First-principles data

carbon in Fd-3m, H_i at the core of the undissociated 60° dislocation, Burgers vector 1/2⟨110⟩, line along ⟨110⟩, glide plane (111), core structure: glide set, with a 5/7 ring and its core atoms paired along the line, one defect per 10.1 Å of line by DFT-r2SCAN -> nearest-neighbor distance of H at the dislocation core, charge state 0 1.13 Å, Loewdin partial charge of the hydrogen atom at the dislocation core, for overall defect charge 0 0.17 e, Hirshfeld magnetic moment of H at the dislocation core in charge state 0 0.04 μ_B, separation between the most favourable binding site and the centre of the dislocation core in charge state 0 1.3 Å, Voronoi excess volume, before segregation, of its most favourable core site at charge 0 13.0 %
aluminum arsenide in F-43m, H_i at the Al-terminated core of the 30° Shockley partial, Burgers vector 1/6⟨112⟩, line along ⟨110⟩, glide plane (111), core structure: glide set, with its core atoms paired along the line, one defect per 16.1 Å of line by DFT-r2SCAN -> nearest-neighbor distance of H at the dislocation core, charge state +1 1.68 Å, Loewdin partial charge of the hydrogen atom at the dislocation core, for overall defect charge +1 -0.23 e, separation between the most favourable binding site and the centre of the dislocation core in charge state +1 0.6 Å, Voronoi excess volume, before segregation, of its most favourable core site at charge +1 0.2 %